compound	space group	system	method	remark	principal ³⁵Cl hyperfine value (smallest in size) [MHz]	principal ³⁵Cl hyperfine value (middle in size) [MHz]	principal ³⁵Cl hyperfine value (largest in size) [MHz]
alpha-aluminum(III) oxide	-	Cl_O-Ga_Al complex, charge +2, spin 1/2, about C1 symmetry, nucleus: Cl with 3 Al at 2.14 to 2.27 Å and 1 Ga at 2.33 Å, part of the defect, 2.76 Å from the atom with the most spin	HSE06	the isotropic part lacks core polarization; in a test radical the isotropic part was over 25% off the all-electron value	-2.05	-2.15	3.26
C-type yttrium sesquioxide	-	Cl_O, charge -1, spin 1, about C1 symmetry, nucleus: Cl with 4 Y at 2.54 to 2.75 Å and 2 O at 2.90 Å, part of the defect, 2.66 Å from the atom with the most spin	HSE06	the isotropic part lacks core polarization; in a test radical the isotropic part was over 25% off the all-electron value	5.84	5.97	6.98
4H-carborundum	P63mc, no. 186	Al_Si-Cl_C complex, 4H polytype, charge +1, spin 1/2, on the hexagonal site of C and the hexagonal site of Si, about Cs symmetry, nucleus: Cl with 3 Si at 2.24 to 2.48 Å and 1 Al at 2.30 Å, part of the defect, 2.48 Å from the atom with the most spin	HSE06	the isotropic part lacks core polarization; in a test radical the isotropic part was over 25% off the all-electron value	66.0	66.7	72.1